Relaxed structures from a DFT study of H at the Σ3 (111)[1-10] symmetric tilt grain boundary in fcc Al

They can include metastable forms and reference structures, such as a clean host or a free molecule. Learned potentials proposed many of the starting structures, and made any amorphous part.

A periodic cell (Al144H), relaxed in r2SCAN with the first 12 atoms held:
145
Lattice="8.4739 4.8924 0 -8.4739 4.8924 0 0 0 27.7267" pbc="T T T"
Al -2.119 1.224 0
Al 0.706 1.223 0
Al -6.356 3.67 0
Al -3.531 3.669 0
Al -0.706 3.669 0
Al 2.118 3.669 0
Al 4.943 3.669 0
Al -4.943 6.116 0
Al -2.118 6.116 0
Al 0.706 6.116 0
Al 3.531 6.116 0
Al -0.706 8.562 0
Al -0.704 0.409 2.322
Al -4.941 2.856 2.322
Al -2.116 2.855 2.324
Al 0.708 2.855 2.321
Al 3.532 2.855 2.324
Al -6.354 5.302 2.321
Al -3.529 5.301 2.322
Al -0.704 5.301 2.322
Al 2.12 5.302 2.322
Al 4.944 5.301 2.322
Al -2.117 7.748 2.322
Al 0.708 7.749 2.324
Al -3.522 2.043 4.623
Al -0.697 2.043 4.624
Al 2.126 2.043 4.623
Al -7.76 4.492 4.624
Al -4.935 4.491 4.62
Al -2.11 4.49 4.622
Al 0.715 4.489 4.62
Al 3.538 4.49 4.623
Al 6.365 4.491 4.619
Al -3.524 6.935 4.623
Al -0.698 6.937 4.623
Al 2.127 6.937 4.622
Al -2.109 1.229 6.929
Al 0.714 1.228 6.941
Al -6.347 3.676 6.929
Al -3.527 3.677 6.925
Al -0.697 3.674 6.929
Al 2.127 3.674 6.93
Al 4.957 3.678 6.924
Al -4.935 6.121 6.93
Al -2.109 6.121 6.931
Al 0.714 6.115 6.925
Al 3.54 6.122 6.931
Al -0.697 8.568 6.929
Al -0.694 0.415 9.249
Al -4.944 2.862 9.239
Al -2.131 2.872 9.222
Al 0.714 2.856 9.249
Al 3.562 2.873 9.221
Al -6.35 5.307 9.249
Al -3.529 5.312 9.24
Al -0.7 5.297 9.239
Al 2.129 5.296 9.24
Al 4.959 5.313 9.239
Al 0.715 7.727 9.222
Al -2.1 7.755 9.239
Al -3.543 2.063 11.543
Al -0.783 2.102 11.507
Al 2.228 2.102 11.508
Al -4.946 4.503 11.545
Al -2.13 4.511 11.543
Al 0.721 4.474 11.545
Al 3.575 4.511 11.543
Al 6.389 4.505 11.546
Al -0.692 6.909 11.543
Al 2.135 6.909 11.543
Al -3.487 6.957 11.543
Al 0.722 9.28 11.507
H 0.728 1.236 12.149
Al -2.092 1.24 13.87
Al -6.345 3.686 13.871
Al -3.518 3.684 13.871
Al -0.687 3.671 13.871
Al 2.137 3.672 13.871
Al 4.969 3.685 13.871
Al -4.932 6.131 13.871
Al -2.1 6.127 13.876
Al 0.725 6.12 13.871
Al 3.55 6.127 13.876
Al -0.679 8.577 13.87
Al 0.726 1.235 14.004
Al -3.514 2.051 16.195
Al -0.7 2.055 16.23
Al 2.147 2.055 16.232
Al -7.751 4.482 16.23
Al -4.927 4.494 16.195
Al -2.104 4.495 16.194
Al 0.722 4.494 16.195
Al 3.549 4.494 16.195
Al 6.374 4.495 16.195
Al -3.513 6.942 16.195
Al -0.687 6.94 16.195
Al 2.134 6.939 16.194
Al -0.696 0.414 18.506
Al -4.931 2.86 18.497
Al -2.112 2.865 18.507
Al 0.718 2.865 18.507
Al 3.55 2.865 18.506
Al -6.34 5.305 18.507
Al -3.517 5.308 18.497
Al -0.695 5.308 18.497
Al 2.132 5.308 18.497
Al 4.956 5.309 18.497
Al 0.719 7.746 18.507
Al -2.105 7.753 18.497
Al -2.11 1.23 20.808
Al 0.716 1.229 20.804
Al -6.346 3.673 20.808
Al -3.523 3.676 20.807
Al -0.698 3.676 20.808
Al 2.129 3.676 20.807
Al 4.954 3.676 20.807
Al -4.932 6.122 20.807
Al -2.109 6.121 20.804
Al 0.715 6.119 20.807
Al 3.54 6.121 20.804
Al -0.697 8.566 20.808
Al -3.525 2.043 23.111
Al -0.7 2.041 23.111
Al 2.125 2.042 23.11
Al -7.762 4.489 23.111
Al -4.937 4.489 23.112
Al -2.113 4.489 23.111
Al 0.713 4.488 23.112
Al 3.537 4.489 23.111
Al 6.362 4.489 23.112
Al -3.524 6.935 23.111
Al -0.7 6.934 23.111
Al 2.125 6.934 23.111
Al -0.704 0.409 25.408
Al -4.941 2.855 25.409
Al -2.116 2.856 25.407
Al 0.708 2.856 25.409
Al 3.532 2.855 25.408
Al -6.353 5.301 25.409
Al -3.529 5.302 25.409
Al -0.704 5.302 25.409
Al 2.121 5.301 25.409
Al 4.945 5.302 25.408
Al -2.116 7.747 25.408
Al 0.709 7.748 25.407

A periodic cell (Al144H), relaxed in r2SCAN with the first 12 atoms held:
145
Lattice="8.4739 4.8924 0 -8.4739 4.8924 0 0 0 27.7267" pbc="T T T"
Al -2.119 1.224 0
Al 0.706 1.223 0
Al -6.356 3.67 0
Al -3.531 3.669 0
Al -0.706 3.669 0
Al 2.118 3.669 0
Al 4.943 3.669 0
Al -4.943 6.116 0
Al -2.118 6.116 0
Al 0.706 6.116 0
Al 3.531 6.116 0
Al -0.706 8.562 0
Al -0.704 0.41 2.323
Al -4.94 2.855 2.322
Al -2.116 2.856 2.322
Al 0.708 2.856 2.322
Al 3.533 2.856 2.322
Al -6.352 5.302 2.323
Al -3.528 5.302 2.322
Al -0.703 5.301 2.323
Al 2.121 5.302 2.322
Al 4.945 5.302 2.323
Al -2.115 7.749 2.322
Al 0.709 7.748 2.323
Al -3.522 2.044 4.622
Al -0.699 2.045 4.622
Al 2.128 2.044 4.624
Al -7.76 4.49 4.625
Al -4.934 4.491 4.624
Al -2.11 4.49 4.622
Al 0.715 4.49 4.622
Al 3.539 4.49 4.622
Al 6.364 4.49 4.621
Al -3.522 6.937 4.622
Al -0.698 6.937 4.621
Al 2.127 6.935 4.622
Al -2.111 1.229 6.93
Al 0.714 1.228 6.93
Al -6.348 3.674 6.93
Al -3.522 3.675 6.932
Al -0.698 3.675 6.929
Al 2.128 3.675 6.932
Al 4.952 3.675 6.929
Al -4.934 6.121 6.93
Al -2.11 6.121 6.93
Al 0.715 6.12 6.93
Al 3.54 6.121 6.929
Al -0.697 8.568 6.932
Al -0.701 0.414 9.238
Al -4.935 2.857 9.238
Al -2.107 2.857 9.239
Al 0.712 2.86 9.238
Al 3.541 2.861 9.238
Al -6.348 5.305 9.233
Al -3.521 5.306 9.238
Al -0.698 5.305 9.239
Al 2.126 5.309 9.239
Al 4.951 5.306 9.239
Al 0.713 7.749 9.238
Al -2.113 7.75 9.24
Al -3.513 2.044 11.54
Al -0.689 2.045 11.548
Al 2.131 2.068 11.524
Al -4.911 4.482 11.524
Al -2.1 4.492 11.54
Al 0.719 4.499 11.54
Al 3.545 4.498 11.54
Al 6.365 4.491 11.54
Al -3.52 6.938 11.548
Al -0.696 6.937 11.54
Al 2.132 6.944 11.548
Al 0.702 9.375 11.524
H -6.33 5.315 13.308
Al -2.123 1.243 13.872
Al 0.651 1.274 13.906
Al -3.527 3.688 13.869
Al -0.708 3.695 13.873
Al 2.136 3.664 13.869
Al 4.979 3.695 13.874
Al -2.079 6.135 13.874
Al 0.72 6.102 13.872
Al 3.552 6.102 13.873
Al -4.85 6.17 13.907
Al 2.134 8.489 13.907
Al -0.675 8.58 13.867
Al -3.522 2.048 16.198
Al -0.708 2.058 16.211
Al 2.133 2.05 16.193
Al -7.752 4.494 16.193
Al -4.926 4.492 16.193
Al -2.107 4.5 16.198
Al 0.719 4.489 16.198
Al 3.549 4.488 16.198
Al 6.375 4.498 16.198
Al -0.685 6.942 16.198
Al 2.134 6.92 16.211
Al -3.497 6.951 16.212
Al -0.695 0.416 18.5
Al -4.933 2.861 18.498
Al -2.113 2.864 18.501
Al 0.717 2.86 18.498
Al 3.543 2.86 18.499
Al -6.344 5.307 18.494
Al -3.52 5.309 18.499
Al -0.695 5.307 18.498
Al 2.13 5.301 18.501
Al 4.954 5.307 18.498
Al -2.102 7.756 18.502
Al 0.719 7.752 18.5
Al -2.11 1.228 20.803
Al 0.714 1.228 20.803
Al -6.347 3.674 20.803
Al -3.523 3.675 20.807
Al -0.698 3.675 20.804
Al 2.127 3.673 20.807
Al 4.951 3.675 20.804
Al -4.936 6.12 20.803
Al -2.11 6.12 20.804
Al 0.715 6.121 20.803
Al 3.54 6.12 20.804
Al -0.696 8.568 20.809
Al -3.526 2.042 23.11
Al -0.701 2.041 23.108
Al 2.124 2.04 23.11
Al -7.762 4.488 23.111
Al -4.939 4.489 23.11
Al -2.114 4.487 23.111
Al 0.711 4.488 23.11
Al 3.535 4.488 23.111
Al 6.36 4.488 23.11
Al -3.527 6.934 23.108
Al -0.701 6.934 23.11
Al 2.123 6.934 23.108
Al -0.705 0.408 25.408
Al -4.942 2.855 25.408
Al -2.118 2.855 25.407
Al 0.707 2.855 25.408
Al 3.531 2.855 25.407
Al -6.355 5.301 25.409
Al -3.53 5.301 25.407
Al -0.705 5.301 25.408
Al 2.12 5.301 25.407
Al 4.944 5.301 25.408
Al -2.119 7.746 25.408
Al 0.707 7.747 25.408

A periodic cell (Al144H), relaxed in r2SCAN with the first 12 atoms held:
145
Lattice="8.4739 4.8924 0 -8.4739 4.8924 0 0 0 27.7267" pbc="T T T"
Al -2.119 1.224 0
Al 0.706 1.223 0
Al -6.356 3.67 0
Al -3.531 3.669 0
Al -0.706 3.669 0
Al 2.118 3.669 0
Al 4.943 3.669 0
Al -4.943 6.116 0
Al -2.118 6.116 0
Al 0.706 6.116 0
Al 3.531 6.116 0
Al -0.706 8.562 0
Al -0.702 0.409 2.325
Al -4.94 2.857 2.321
Al -2.115 2.856 2.323
Al 0.71 2.856 2.321
Al 3.532 2.856 2.323
Al -6.353 5.302 2.324
Al -3.528 5.301 2.323
Al -0.703 5.303 2.324
Al 2.122 5.303 2.323
Al 4.947 5.301 2.324
Al -2.115 7.749 2.319
Al 0.708 7.75 2.325
Al -3.526 2.047 4.618
Al -0.696 2.044 4.623
Al 2.128 2.043 4.623
Al -7.76 4.49 4.633
Al -4.935 4.491 4.623
Al -2.109 4.491 4.623
Al 0.715 4.486 4.618
Al 3.54 4.491 4.623
Al 6.366 4.491 4.622
Al -3.516 6.94 4.617
Al -0.696 6.938 4.622
Al 2.127 6.938 4.623
Al -2.129 1.242 6.915
Al 0.715 1.228 6.943
Al -6.348 3.676 6.943
Al -3.528 3.683 6.932
Al -0.699 3.668 6.931
Al 2.131 3.667 6.932
Al 4.96 3.683 6.931
Al -4.91 6.135 6.914
Al -2.098 6.125 6.931
Al 0.717 6.098 6.915
Al 3.533 6.124 6.931
Al -0.694 8.57 6.945
Al -0.79 0.469 9.209
Al 0.716 2.842 9.246
Al -4.949 2.869 9.246
Al -2.134 2.878 9.243
Al 3.569 2.879 9.243
Al -3.491 5.322 9.243
Al -0.697 5.276 9.243
Al 2.131 5.276 9.243
Al 4.926 5.322 9.243
Al -6.246 5.364 9.209
Al 0.716 7.645 9.209
Al -2.09 7.764 9.246
H -7.745 4.499 9.812
Al -0.69 2.041 11.547
Al 2.136 2.041 11.547
Al -3.524 2.055 11.548
Al -4.933 4.5 11.547
Al 0.723 4.484 11.548
Al 6.38 4.5 11.547
Al -3.502 6.948 11.547
Al -0.682 6.946 11.546
Al 2.128 6.946 11.547
Al -2.102 4.495 11.554
Al 3.547 4.495 11.554
Al -7.751 4.495 11.666
Al -2.1 1.236 13.874
Al 0.725 1.246 13.907
Al -6.327 3.676 13.907
Al -3.511 3.681 13.876
Al -0.687 3.683 13.876
Al 2.138 3.682 13.876
Al 4.963 3.683 13.875
Al -4.921 6.129 13.875
Al -2.098 6.128 13.875
Al 0.726 6.127 13.874
Al 3.551 6.127 13.876
Al -0.696 8.569 13.908
Al -3.514 2.05 16.198
Al -0.693 2.051 16.204
Al 2.139 2.051 16.204
Al -7.75 4.496 16.213
Al -4.923 4.498 16.204
Al -2.102 4.495 16.197
Al 0.723 4.495 16.198
Al 3.547 4.496 16.197
Al 6.37 4.499 16.204
Al -3.512 6.943 16.198
Al -0.687 6.938 16.204
Al 2.135 6.938 16.204
Al -0.694 0.417 18.501
Al -4.93 2.862 18.5
Al -2.106 2.863 18.5
Al 0.719 2.863 18.5
Al 3.546 2.863 18.5
Al -6.342 5.309 18.501
Al -3.517 5.31 18.5
Al -0.693 5.307 18.5
Al 2.132 5.307 18.5
Al 4.955 5.31 18.5
Al -2.105 7.755 18.5
Al 0.719 7.753 18.501
Al -2.11 1.23 20.805
Al 0.716 1.229 20.805
Al -6.346 3.676 20.805
Al -3.522 3.676 20.805
Al -0.697 3.676 20.805
Al 2.128 3.675 20.805
Al 4.953 3.676 20.805
Al -4.933 6.122 20.805
Al -2.108 6.122 20.805
Al 0.716 6.121 20.805
Al 3.54 6.122 20.805
Al -0.696 8.568 20.805
Al -3.525 2.043 23.111
Al -0.7 2.042 23.11
Al 2.124 2.042 23.11
Al -7.762 4.489 23.112
Al -4.937 4.489 23.11
Al -2.113 4.488 23.111
Al 0.712 4.488 23.111
Al 3.536 4.489 23.111
Al 6.361 4.488 23.11
Al -3.525 6.935 23.109
Al -0.701 6.935 23.11
Al 2.125 6.936 23.11
Al -0.705 0.41 25.408
Al -4.942 2.855 25.409
Al -2.117 2.855 25.408
Al 0.707 2.855 25.408
Al 3.532 2.855 25.408
Al -6.354 5.301 25.409
Al -3.529 5.302 25.408
Al -0.704 5.301 25.407
Al 2.12 5.301 25.408
Al 4.945 5.302 25.407
Al -2.117 7.748 25.407
Al 0.708 7.747 25.408

A periodic cell (Al144H), relaxed in r2SCAN with the first 12 atoms held:
145
Lattice="8.4739 4.8924 0 -8.4739 4.8924 0 0 0 27.7267" pbc="T T T"
Al -2.119 1.224 0
Al 0.706 1.223 0
Al -6.356 3.67 0
Al -3.531 3.669 0
Al -0.706 3.669 0
Al 2.118 3.669 0
Al 4.943 3.669 0
Al -4.943 6.116 0
Al -2.118 6.116 0
Al 0.706 6.116 0
Al 3.531 6.116 0
Al -0.706 8.562 0
Al -0.705 0.41 2.322
Al -4.941 2.854 2.322
Al -2.119 2.857 2.323
Al 0.707 2.856 2.322
Al 3.535 2.856 2.322
Al -6.353 5.302 2.323
Al -3.527 5.303 2.321
Al -0.704 5.302 2.325
Al 2.121 5.299 2.322
Al 4.945 5.301 2.325
Al -2.114 7.749 2.323
Al 0.709 7.747 2.322
Al -3.523 2.043 4.627
Al -0.703 2.046 4.62
Al 2.127 2.047 4.617
Al -7.762 4.489 4.618
Al -4.932 4.488 4.617
Al -2.11 4.491 4.626
Al 0.714 4.49 4.627
Al 3.54 4.489 4.626
Al 6.364 4.491 4.627
Al -3.517 6.939 4.619
Al -0.697 6.936 4.627
Al 2.126 6.931 4.62
Al -2.109 1.229 6.938
Al 0.706 1.235 6.906
Al -6.345 3.664 6.906
Al -3.522 3.674 6.938
Al -0.697 3.675 6.937
Al 2.127 3.675 6.938
Al 4.951 3.675 6.937
Al -4.925 6.127 6.906
Al -2.11 6.121 6.938
Al 0.716 6.121 6.938
Al 3.54 6.121 6.937
Al -0.698 8.567 6.937
Al -6.346 5.306 9.131
Al -2.1 2.855 9.249
Al -0.696 5.306 9.243
Al 2.128 5.316 9.249
Al 4.953 5.307 9.243
Al -2.119 7.747 9.249
Al -0.688 0.41 9.252
Al -4.934 2.869 9.251
Al 0.724 2.855 9.251
Al 3.532 2.855 9.252
Al -3.529 5.301 9.252
Al 0.716 7.761 9.252
H -6.348 5.305 10.985
Al -3.488 2.03 11.554
Al -0.673 2.039 11.552
Al 2.134 2.157 11.596
Al -4.833 4.44 11.596
Al -2.073 4.479 11.554
Al 0.72 4.527 11.554
Al 3.548 4.527 11.554
Al 6.341 4.479 11.554
Al -3.533 6.93 11.552
Al -0.718 6.922 11.554
Al 2.135 6.96 11.552
Al 0.624 9.33 11.595
Al -2.093 1.229 13.882
Al 0.727 1.234 13.87
Al -6.336 3.683 13.87
Al -3.49 3.668 13.899
Al -0.679 3.679 13.882
Al 2.137 3.706 13.899
Al 4.954 3.678 13.882
Al -4.927 6.125 13.869
Al -2.106 6.121 13.882
Al 0.724 6.135 13.882
Al 3.552 6.135 13.882
Al -0.71 8.56 13.901
Al -3.514 2.046 16.206
Al -0.689 2.048 16.202
Al 2.136 2.047 16.194
Al -7.75 4.495 16.194
Al -4.927 4.496 16.194
Al -2.098 4.496 16.207
Al 0.72 4.496 16.206
Al 3.55 4.497 16.207
Al 6.369 4.496 16.207
Al -3.515 6.94 16.202
Al -0.69 6.938 16.207
Al 2.135 6.941 16.202
Al -0.692 0.415 18.5
Al -4.93 2.863 18.5
Al -2.106 2.861 18.503
Al 0.72 2.861 18.5
Al 3.542 2.861 18.5
Al -6.342 5.308 18.497
Al -3.519 5.307 18.5
Al -0.693 5.307 18.505
Al 2.131 5.308 18.503
Al 4.956 5.309 18.505
Al -2.107 7.753 18.502
Al 0.719 7.755 18.5
Al -2.108 1.229 20.807
Al 0.716 1.227 20.806
Al -6.347 3.676 20.806
Al -3.522 3.675 20.806
Al -0.696 3.674 20.807
Al 2.128 3.675 20.806
Al 4.952 3.675 20.806
Al -4.934 6.121 20.806
Al -2.11 6.121 20.806
Al 0.716 6.122 20.807
Al 3.54 6.122 20.807
Al -0.697 8.567 20.805
Al -3.525 2.042 23.111
Al -0.7 2.042 23.111
Al 2.124 2.042 23.111
Al -7.762 4.488 23.111
Al -4.937 4.488 23.111
Al -2.113 4.488 23.111
Al 0.713 4.489 23.111
Al 3.537 4.488 23.111
Al 6.361 4.488 23.111
Al -3.525 6.934 23.111
Al -0.701 6.935 23.111
Al 2.125 6.935 23.111
Al -0.705 0.409 25.409
Al -4.942 2.855 25.409
Al -2.117 2.855 25.408
Al 0.708 2.855 25.409
Al 3.534 2.855 25.408
Al -6.353 5.302 25.407
Al -3.528 5.302 25.409
Al -0.704 5.301 25.408
Al 2.12 5.301 25.408
Al 4.945 5.302 25.408
Al -2.117 7.747 25.409
Al 0.708 7.747 25.409

A periodic cell (Al144H), relaxed in r2SCAN with the first 12 atoms held:
145
Lattice="8.4739 4.8924 0 -8.4739 4.8924 0 0 0 27.7267" pbc="T T T"
Al -2.119 1.224 0
Al 0.706 1.223 0
Al -6.356 3.67 0
Al -3.531 3.669 0
Al -0.706 3.669 0
Al 2.118 3.669 0
Al 4.943 3.669 0
Al -4.943 6.116 0
Al -2.118 6.116 0
Al 0.706 6.116 0
Al 3.531 6.116 0
Al -0.706 8.562 0
Al -0.703 0.41 2.321
Al -4.94 2.855 2.322
Al -2.116 2.856 2.322
Al 0.709 2.856 2.322
Al 3.534 2.856 2.323
Al -6.353 5.302 2.322
Al -3.528 5.302 2.321
Al -0.704 5.303 2.322
Al 2.121 5.302 2.321
Al 4.946 5.302 2.321
Al -2.116 7.748 2.321
Al 0.709 7.748 2.322
Al -3.523 2.043 4.623
Al -0.699 2.044 4.62
Al 2.127 2.044 4.622
Al -7.759 4.489 4.62
Al -4.935 4.488 4.62
Al -2.112 4.492 4.62
Al 0.713 4.49 4.62
Al 3.541 4.49 4.62
Al 6.366 4.491 4.62
Al -3.521 6.937 4.62
Al -0.698 6.936 4.623
Al 2.127 6.933 4.62
Al -2.109 1.229 6.933
Al 0.712 1.227 6.921
Al -6.347 3.668 6.924
Al -3.523 3.673 6.933
Al -0.704 3.678 6.924
Al 2.126 3.678 6.922
Al 4.959 3.679 6.924
Al -4.932 6.119 6.922
Al -2.109 6.122 6.932
Al 0.714 6.121 6.933
Al 3.541 6.12 6.932
Al -0.696 8.567 6.933
Al -0.7 0.412 9.242
Al -4.934 2.859 9.243
Al -2.11 2.861 9.244
Al 0.701 2.868 9.206
Al 3.553 2.867 9.205
Al -6.346 5.29 9.206
Al -3.521 5.304 9.242
Al -0.698 5.306 9.243
Al 2.127 5.307 9.242
Al 4.952 5.306 9.245
Al -2.109 7.752 9.245
Al 0.716 7.75 9.244
Al 2.133 2.047 11.399
Al -3.515 2.048 11.547
Al -0.686 2.044 11.548
Al -7.753 4.499 11.547
Al -4.927 4.5 11.548
Al -2.096 4.49 11.549
Al 0.727 4.491 11.548
Al 3.54 4.491 11.548
Al 6.362 4.489 11.548
Al -3.521 6.936 11.548
Al -0.691 6.94 11.547
Al 2.134 6.948 11.549
H 2.129 2.045 13.179
Al 0.649 1.19 13.906
Al -6.337 3.697 13.879
Al -3.491 3.668 13.879
Al -0.672 3.671 13.879
Al 4.945 3.671 13.88
Al 2.138 3.764 13.907
Al -4.852 6.085 13.907
Al -2.079 6.114 13.879
Al 6.352 6.113 13.88
Al 0.725 6.15 13.879
Al 3.549 6.15 13.879
Al -0.71 8.56 13.879
Al -3.515 2.049 16.207
Al -0.698 2.05 16.211
Al 2.136 2.049 16.185
Al -7.754 4.486 16.211
Al -4.923 4.488 16.211
Al -2.098 4.492 16.205
Al 0.719 4.5 16.211
Al 3.552 4.502 16.211
Al 6.368 4.492 16.205
Al -3.505 6.941 16.211
Al -0.69 6.939 16.207
Al 2.136 6.945 16.205
Al -0.694 0.414 18.504
Al -4.93 2.862 18.507
Al -2.106 2.861 18.506
Al 0.722 2.86 18.497
Al 3.542 2.86 18.496
Al -6.342 5.311 18.497
Al -3.516 5.306 18.505
Al -0.693 5.308 18.507
Al 2.131 5.309 18.505
Al 4.955 5.308 18.507
Al -2.106 7.753 18.507
Al 0.719 7.754 18.506
Al -2.109 1.229 20.809
Al 0.717 1.229 20.807
Al -6.346 3.676 20.807
Al -3.521 3.675 20.809
Al -0.695 3.674 20.807
Al 2.13 3.674 20.807
Al 4.951 3.674 20.808
Al -4.933 6.123 20.807
Al -2.109 6.12 20.809
Al 0.716 6.121 20.809
Al 3.54 6.122 20.809
Al -0.696 8.567 20.809
Al -3.525 2.043 23.112
Al -0.7 2.041 23.111
Al 2.124 2.042 23.113
Al -7.762 4.489 23.111
Al -4.937 4.488 23.112
Al -2.112 4.488 23.112
Al 0.712 4.488 23.112
Al 3.536 4.488 23.112
Al 6.361 4.488 23.111
Al -3.525 6.934 23.112
Al -0.7 6.934 23.112
Al 2.124 6.935 23.112
Al -0.704 0.409 25.409
Al -4.942 2.855 25.409
Al -2.117 2.855 25.409
Al 0.707 2.855 25.409
Al 3.533 2.855 25.409
Al -6.354 5.301 25.409
Al -3.529 5.301 25.409
Al -0.704 5.301 25.409
Al 2.12 5.301 25.409
Al 4.945 5.302 25.409
Al -2.116 7.748 25.409
Al 0.708 7.747 25.409

A periodic cell (Al144H), relaxed in r2SCAN with the first 12 atoms held:
145
Lattice="8.4739 4.8924 0 -8.4739 4.8924 0 0 0 27.7267" pbc="T T T"
Al -2.119 1.224 0
Al 0.706 1.223 0
Al -6.356 3.67 0
Al -3.531 3.669 0
Al -0.706 3.669 0
Al 2.118 3.669 0
Al 4.943 3.669 0
Al -4.943 6.116 0
Al -2.118 6.116 0
Al 0.706 6.116 0
Al 3.531 6.116 0
Al -0.706 8.562 0
Al -0.702 0.41 2.322
Al -4.94 2.855 2.324
Al -2.115 2.856 2.323
Al 0.71 2.855 2.324
Al 3.535 2.856 2.323
Al -6.352 5.302 2.323
Al -3.527 5.303 2.322
Al -0.703 5.303 2.324
Al 2.121 5.302 2.323
Al 4.946 5.303 2.324
Al -2.115 7.749 2.323
Al 0.71 7.749 2.323
Al -3.521 2.044 4.624
Al -0.696 2.043 4.623
Al 2.129 2.044 4.625
Al -7.758 4.49 4.624
Al -4.934 4.49 4.624
Al -2.11 4.491 4.623
Al 0.715 4.49 4.624
Al 3.541 4.491 4.623
Al 6.365 4.49 4.624
Al -3.521 6.937 4.624
Al -0.696 6.937 4.625
Al 2.129 6.936 4.623
Al -2.108 1.229 6.933
Al 0.717 1.229 6.933
Al -6.345 3.676 6.931
Al -3.52 3.675 6.933
Al -0.696 3.675 6.933
Al 2.129 3.676 6.933
Al 4.954 3.675 6.931
Al -4.932 6.121 6.931
Al -2.108 6.122 6.933
Al 0.717 6.121 6.933
Al 3.541 6.121 6.932
Al -0.696 8.569 6.931
Al -0.695 0.414 9.243
Al -4.933 2.86 9.24
Al -2.108 2.86 9.241
Al 0.717 2.86 9.24
Al 3.542 2.86 9.241
Al -6.345 5.306 9.24
Al -3.52 5.307 9.243
Al -0.695 5.306 9.24
Al 2.13 5.306 9.242
Al 4.953 5.306 9.24
Al -2.108 7.752 9.24
Al 0.718 7.753 9.241
Al -3.515 2.048 11.538
Al -0.69 2.049 11.544
Al 2.137 2.048 11.538
Al -7.75 4.495 11.542
Al -4.927 4.495 11.541
Al -2.101 4.494 11.544
Al 0.722 4.494 11.544
Al 3.547 4.494 11.543
Al 6.372 4.494 11.541
Al -3.513 6.941 11.542
Al -0.689 6.942 11.538
Al 2.135 6.941 11.543
Al -2.102 1.23 13.859
Al 0.727 1.232 13.86
Al -6.337 3.682 13.866
Al -3.517 3.68 13.859
Al -0.687 3.681 13.878
Al 2.142 3.68 13.861
Al 4.963 3.68 13.867
Al -4.929 6.13 13.867
Al -2.101 6.13 13.86
Al 0.727 6.131 13.861
Al 3.556 6.13 13.868
Al -0.687 8.566 13.867
Al -0.69 2.015 16.167
Al -3.504 2.054 16.191
Al 2.124 2.054 16.192
Al -7.751 4.484 16.189
Al -4.935 4.499 16.188
Al -2.131 4.511 16.167
Al 0.75 4.51 16.171
Al 3.557 4.5 16.189
Al 6.372 4.485 16.188
Al -3.523 6.946 16.189
Al -0.69 6.928 16.192
Al 2.145 6.946 16.189
H -0.704 3.673 17.324
Al -0.694 0.426 18.49
Al -2.132 2.846 18.512
Al 0.743 2.847 18.512
Al -4.938 2.856 18.495
Al 3.549 2.858 18.494
Al -6.336 5.303 18.494
Al -3.509 5.302 18.49
Al -0.694 5.336 18.512
Al 2.121 5.302 18.49
Al 4.947 5.304 18.495
Al -2.106 7.762 18.494
Al 0.719 7.761 18.494
Al -2.112 1.224 20.806
Al 0.718 1.227 20.806
Al -6.348 3.676 20.803
Al -3.527 3.674 20.806
Al -0.697 3.675 20.789
Al 2.132 3.673 20.807
Al 4.952 3.673 20.803
Al -4.93 6.118 20.802
Al -2.11 6.124 20.806
Al 0.716 6.125 20.807
Al 3.534 6.117 20.8
Al -0.697 8.572 20.802
Al -3.528 2.041 23.108
Al -0.701 2.044 23.107
Al 2.125 2.041 23.108
Al -7.762 4.489 23.11
Al -4.937 4.487 23.11
Al -2.111 4.487 23.107
Al 0.709 4.487 23.106
Al 3.535 4.487 23.11
Al 6.36 4.489 23.11
Al -3.524 6.934 23.11
Al -0.701 6.936 23.108
Al 2.122 6.934 23.11
Al -0.705 0.41 25.407
Al -4.942 2.855 25.407
Al -2.118 2.855 25.408
Al 0.708 2.856 25.407
Al 3.532 2.854 25.406
Al -6.353 5.301 25.407
Al -3.529 5.3 25.407
Al -0.704 5.301 25.407
Al 2.119 5.301 25.407
Al 4.944 5.301 25.407
Al -2.117 7.748 25.407
Al 0.707 7.748 25.406
